Computed values

According to r2SCAN, the (100) Mg2HgZnS4 surface [I-42m] (5.7 Å film) has a specific surface energy of 0.97 J/m2.
At the r2SCAN level, the (110) surface of Rh3Co7 [Amm2] (5.8 Å film) shows a specific surface energy of 2.28 J/m2.